Relaxed structures from a DFT study of Hf on Al's site next to Y on Al's site in AlN (P63mc)

They can include metastable forms, forms that only their symmetry keeps from distorting, and reference structures, such as a clean host or a free molecule. Many lattices were held, and may come from another functional. Learned potentials proposed many of the starting structures, and made any amorphous part.

A supercell with the defect (78 Al, 1 Hf, 80 N and 1 Y atoms, charge -1, net moment 2 μB), relaxed in HSE06:
160
Lattice="-12.4285 0 0 6.2142 -5.3817 9.9579 -1.5536 13.4542 0" pbc="T T T"
Al -12.413 1.797 0.017
Al -9.315 1.796 0.009
Al -6.207 1.802 0.019
Al -3.084 1.811 0.013
Al -7.769 4.489 0.001
Al -4.663 4.495 0.005
Al -1.54 4.497 0.008
Al -6.218 7.178 0.003
Al -3.107 7.177 0.001
Al -10.877 9.869 0.041
Al -6.211 12.556 0.02
N -10.888 -0.882 1.876
N -7.75 -0.883 1.884
N -4.663 -0.916 1.923
N -1.567 -0.892 1.892
N -9.321 1.79 1.907
N -6.223 1.812 1.918
N -3.087 1.809 1.919
N 0.007 1.797 1.911
N -10.872 4.465 1.884
N -7.769 4.485 1.901
N -4.663 4.492 1.906
N -1.547 4.479 1.898
N 0 7.139 1.863
N -9.317 7.151 1.872
N -6.22 7.173 1.903
N -3.108 7.174 1.893
N -7.755 9.868 1.879
N -4.667 9.866 1.885
N -1.585 9.881 1.862
N -10.887 9.862 1.996
Al -0.081 8.922 2.435
Al -10.877 0.901 2.505
Al -7.76 0.91 2.496
Al -4.655 0.901 2.454
Al -1.551 0.902 2.491
Al -9.318 3.583 2.491
Al -6.213 3.598 2.498
Al -3.106 3.594 2.492
Al 0 3.588 2.495
Al -10.868 6.258 2.463
Al -7.769 6.272 2.505
Al -4.661 6.283 2.496
Al -1.562 6.265 2.485
Al -9.27 8.932 2.453
Al -6.208 8.968 2.488
Al -3.122 8.969 2.481
Al -10.875 11.729 2.456
Al -7.77 11.654 2.495
Al -4.661 11.655 2.493
Al -1.564 11.674 2.464
N -0.022 -1.751 4.345
N -9.32 -1.583 4.327
N 1.577 6.232 4.341
N -0.239 8.826 4.281
N -9.149 8.863 4.323
N -6.226 -1.801 4.396
N -3.112 -1.794 4.393
N -7.746 0.939 4.388
N -4.664 0.895 4.376
N -1.562 0.908 4.39
N 1.535 0.918 4.403
N -9.313 3.577 4.388
N -6.204 3.6 4.395
N -3.123 3.58 4.39
N -0.008 3.588 4.394
N -1.591 6.225 4.366
N -7.76 6.252 4.405
N -4.661 6.281 4.393
N -6.187 8.962 4.377
N -3.155 8.967 4.361
Hf 1.528 9.855 4.849
Al 0 7.08 4.944
Al -1.623 9.912 4.947
Al -4.665 -0.895 4.971
Al -1.568 -0.883 4.976
Al 1.524 -0.885 5.009
Al -7.744 -0.836 4.992
Al -9.322 1.787 4.979
Al -6.196 1.813 4.974
Al -3.119 1.792 4.971
Al -0.011 1.799 4.983
Al -7.762 4.471 4.985
Al -4.657 4.494 4.981
Al -1.573 4.463 4.987
Al 1.558 4.462 4.974
Al -9.332 7.144 5.006
Al -6.214 7.173 4.98
Al -3.098 7.183 4.969
Al -7.713 9.852 4.991
Al -4.664 9.866 4.986
N -0.267 -3.443 6.802
N -0.021 6.849 6.796
N -6.12 -3.591 6.876
N -3.145 -3.583 6.88
N 3.498 -3.352 6.913
N -4.661 -0.893 6.871
N 1.553 -0.881 6.913
N -7.707 -0.799 6.878
N -1.588 -0.842 6.873
N -6.192 1.828 6.881
N -3.126 1.793 6.877
N -0.004 1.793 6.881
N 3.115 1.787 6.88
N -1.595 4.412 6.888
N 1.582 4.423 6.872
N -7.76 4.476 6.89
N -4.66 4.493 6.886
N -9.315 7.166 6.911
N -6.206 7.166 6.889
N -3.106 7.176 6.885
Y 0.066 8.997 7.232
Al -6.213 -1.797 7.456
Al -3.11 -1.79 7.457
Al -0.05 -1.743 7.466
Al 3.184 -1.683 7.501
Al -7.741 0.946 7.471
Al -4.664 0.889 7.458
Al -1.567 0.921 7.465
Al 1.551 0.912 7.477
Al -6.201 3.604 7.478
Al -3.136 3.566 7.482
Al -0.002 3.581 7.459
Al 3.12 3.567 7.467
Al -1.583 6.199 7.465
Al 1.565 6.206 7.46
Al -7.76 6.271 7.471
Al -4.654 6.277 7.476
Al -9.203 8.985 7.5
Al -6.19 8.96 7.482
Al -3.168 8.985 7.472
N -4.648 -4.484 9.378
N -1.553 -4.481 9.375
N 4.693 -4.489 9.399
N -6.213 -1.796 9.363
N -3.102 -1.795 9.364
N -0.003 -1.782 9.373
N 3.116 -1.755 9.4
N -4.659 0.888 9.355
N -1.553 0.902 9.364
N 1.551 0.911 9.376
N 4.663 0.911 9.367
N -6.206 3.594 9.388
N -3.122 3.586 9.394
N -0.001 3.587 9.361
N 3.106 3.584 9.362
N -7.764 6.28 9.365
N -4.656 6.273 9.389
N -1.555 6.272 9.367
N 1.554 6.271 9.365
N 1.571 -4.476 9.529
Al -4.659 -0.907 9.946
Al -6.208 1.784 9.941
Al -3.108 1.78 9.946
Al -1.549 4.485 9.948
Al 4.649 4.491 9.939
Al -6.218 7.181 9.95
Al -3.093 7.184 9.95
Al 1.551 4.482 9.952
Al 3.103 7.175 9.953

A supercell with the defect (78 Al, 1 Hf, 80 N and 1 Y atoms, charge -1), relaxed in HSE06:
160
Lattice="-12.4285 0 0 6.2142 -5.3817 9.9579 -1.5536 13.4542 0" pbc="T T T"
Al -12.454 1.844 0.004
Al -9.315 1.843 0.015
Al -1.571 4.496 0.001
Al -9.324 7.173 0.009
Al -6.211 7.187 0.005
Al -3.111 7.183 0.01
Al -7.779 9.859 0.002
Al -1.444 9.851 0.023
Al -9.247 12.553 0
Al -6.226 12.557 0.005
Al -10.963 9.853 0.069
N -1.754 -0.77 1.796
N -7.7 -0.903 1.891
N -4.689 -0.894 1.901
N -10.559 -0.64 1.88
N -6.214 1.792 1.888
N -3.135 1.835 1.892
N -0.007 1.81 1.91
N -9.26 1.888 1.902
N -10.867 4.469 1.9
N -7.747 4.516 1.9
N -4.682 4.474 1.897
N -1.56 4.477 1.898
N -3.157 7.087 1.911
N 0.031 7.096 1.889
N -9.313 7.162 1.916
N -6.215 7.183 1.91
N -1.595 9.486 1.865
N -7.76 9.859 1.91
N -4.66 9.867 1.907
N -10.86 9.837 1.977
Y -1.464 11.598 2.301
Al -7.767 0.896 2.473
Al -4.663 0.9 2.476
Al -1.593 0.939 2.48
Al -10.808 1.028 2.511
Al -9.293 3.634 2.493
Al -6.222 3.576 2.476
Al -3.12 3.604 2.482
Al -0.006 3.601 2.493
Al -10.86 6.249 2.488
Al -4.695 6.246 2.501
Al -7.755 6.291 2.499
Al -1.558 6.266 2.477
Al -3.162 8.864 2.502
Al 0.014 8.872 2.494
Al -9.304 8.955 2.505
Al -6.21 8.971 2.496
Al -10.8 11.676 2.498
Al -7.751 11.65 2.5
Al -4.697 11.678 2.481
N -9.304 -1.79 4.403
N -6.204 -1.794 4.396
N -3.098 -1.79 4.386
N -7.771 0.892 4.377
N -4.653 0.894 4.379
N -1.553 0.899 4.387
N 1.559 0.93 4.412
N -9.317 3.6 4.388
N -6.219 3.574 4.373
N -3.104 3.585 4.378
N -0.004 3.594 4.393
N -7.762 6.285 4.409
N -4.678 6.27 4.414
N -1.553 6.269 4.378
N 1.552 6.267 4.384
N -9.311 8.97 4.398
N -6.211 8.964 4.409
N -3.12 8.957 4.402
N -0.001 8.951 4.4
N 0.024 -1.803 4.568
Al -7.759 -0.895 4.985
Al -4.652 -0.896 4.979
Al -1.544 -0.895 5.003
Al 1.576 -0.879 5.006
Al -9.31 1.806 4.987
Al -6.214 1.777 4.959
Al -3.106 1.794 4.98
Al -0.003 1.8 4.985
Al -7.763 4.478 4.968
Al -4.663 4.459 4.956
Al -1.56 4.48 4.982
Al 1.555 4.479 4.982
Al -9.336 7.181 4.958
Al -6.218 7.179 5.014
Al -3.099 7.168 4.961
Al -0.003 7.163 4.975
Al -1.554 9.844 5.015
Al -7.767 9.87 4.979
Al -4.654 9.872 4.979
Al 1.549 9.866 4.965
N -6.213 1.765 6.847
N -4.658 4.451 6.833
N -9.366 7.197 6.837
N -3.081 7.179 6.843
N -6.223 -3.574 6.866
N -3.098 -3.578 6.874
N -0.005 -3.609 6.912
N 3.092 -3.577 6.869
N -7.767 -0.894 6.88
N -4.658 -0.902 6.877
N -1.563 -0.88 6.899
N 1.572 -0.875 6.905
N -3.108 1.795 6.88
N -0.003 1.799 6.885
N 3.114 1.798 6.88
N -7.765 4.468 6.851
N -1.563 4.477 6.885
N 1.554 4.477 6.875
N -0.01 7.172 6.864
N -6.221 7.168 6.968
Al 0.005 -1.789 7.436
Al -6.209 3.557 7.432
Al -4.594 6.235 7.379
Al -7.856 6.258 7.41
Al 1.53 6.272 7.449
Al 3.095 8.988 7.441
Al -6.217 -1.783 7.472
Al -3.102 -1.783 7.478
Al 3.108 -1.786 7.471
Al -7.769 0.898 7.471
Al -4.658 0.892 7.467
Al -1.555 0.908 7.481
Al 1.557 0.912 7.477
Al -3.12 3.582 7.5
Al -0.001 3.589 7.478
Al 3.113 3.586 7.488
Al -1.547 6.273 7.466
Al -6.218 9.027 7.472
Al -3.114 8.96 7.473
Al 0 8.962 7.469
N -4.433 6.173 9.237
N 4.641 -4.435 9.333
N -4.678 -4.307 9.346
N -6.189 3.492 9.29
N 4.414 6.237 9.264
N 1.483 6.268 9.331
N -1.566 -4.488 9.376
N 1.55 -4.485 9.371
N -6.235 -1.753 9.368
N -3.087 -1.76 9.367
N -0.002 -1.789 9.356
N 3.095 -1.781 9.368
N -4.648 0.878 9.364
N -1.547 0.914 9.376
N 1.546 0.905 9.373
N 4.646 0.893 9.369
N -3.127 3.577 9.401
N 0.001 3.591 9.375
N 3.116 3.577 9.366
N -1.521 6.269 9.357
Hf -6.153 7.025 9.802
Al -0.005 -3.579 9.945
Al 1.543 -0.887 9.949
Al -6.212 1.755 9.946
Al 1.575 4.485 9.949
Al 2.975 7.224 9.889
Al 3.09 -3.567 9.954
Al -4.657 -0.903 9.956
Al -1.541 -0.876 9.952
